formula  symmetry  functional  remark  result
AuAlS2  #15  HSE06  -  calculated Eg (1L) 4.08 eV
CuMoTeO6  #18  HSE06  -  calculated Eg (1L) 3.64 eV
La4N3  #166  r²SCAN+rVV10  -  calculated Eg (1L) 0.00 eV
BiSbS3  #12  HSE06  -  calculated Eg (1L) 2.22 eV
WSe2  P63/mmc  r²SCAN+rVV10  -  calculated Eg (1L) 1.70 eV; calculated single-layer band gap including spin-orbit interaction 1.41 eV
KCl5  Cm  r²SCAN+rVV10  -  calculated Eg (1L) 3.06 eV; calculated Eg,dir (monolayer) 3.13 eV
Nb2VSe6  P-1  r²SCAN+rVV10  -  calculated Eg (1L) 0.08 eV; calculated Eg,dir (monolayer) 0.26 eV
PdTeI2  #2  HSE06  -  calculated Eg (1L) 1.07 eV
ScSb3Te6  #166  HSE06  -  calculated Eg (1L) 1.14 eV
Sn3S2Cl2  #12  r²SCAN+rVV10  -  calculated Eg (1L) 2.13 eV; calculated Eg,dir (monolayer) 2.36 eV; calculated single-layer band gap including spin-orbit interaction 2.07 eV
C14H10Cl4Fe2N8  #14  HSE06  -  calculated Eg (1L) 2.75 eV
PbO  P4/nmm  HSE06  -  calculated Eg (1L) 3.64 eV
InPaI6  C2/m  HSE06  -  calculated Eg (1L) 1.71 eV
Sb2AsSe  Cm  r²SCAN+rVV10  -  calculated Eg (1L) 0.00 eV
BaSn2O3  #12  HSE06  -  calculated Eg (1L) 2.98 eV
AsPO4  P21/m  HSE06  -  calculated Eg (1L) 6.42 eV
Ac2MgN2I2  #139  HSE06  -  calculated Eg (1L) 1.82 eV
Rb(H2)(SeH)  #26  HSE06  The exfoliation energy lies outside the usual range, so it may be wrong  calculated Eg (1L) 4.29 eV
C12H13O9Rb  #2  HSE06  -  calculated Eg (1L) 5.50 eV
IrSe2  P-1  HSE06  -  calculated Eg (1L) 1.71 eV
UO2(SeO3) (uranyl selenite)  #11  HSE06  -  calculated Eg (1L) 4.38 eV
RbNbOBr2Cl2  C2  HSE06  -  calculated Eg (1L) 3.14 eV
CdInF3  C2/m  HSE06  -  calculated Eg (1L) 2.92 eV
VTe2 (vanadium ditelluride)  #187  HSE06  -  calculated Eg (1L) 0.61 eV
Mg2Al2S5  P-3m1  HSE06  -  calculated Eg (1L) 3.01 eV
SnSiSe3  #14  HSE06  -  calculated Eg (1L) 2.50 eV
Sr2Bi2Te5  #164  r²SCAN+rVV10  -  calculated Eg (1L) 1.52 eV; calculated Eg,dir (monolayer) 1.64 eV; calculated single-layer band gap including spin-orbit interaction 0.66 eV
ZnIn2S4 (indium zinc sulfide)  #186  r²SCAN+rVV10  -  calculated Eg (1L) 0.00 eV
NaB(OH)4 (sodium tetrahydroxyborate)  #14  HSE06  -  calculated Eg (1L) 6.39 eV
MnV2Br6  #12  HSE06  -  calculated Eg (1L) 3.67 eV
ZrGeTeSe3  #36  HSE06  -  calculated Eg (1L) 1.47 eV
C2H5LiO2  #61  HSE06  -  calculated Eg (1L) 5.53 eV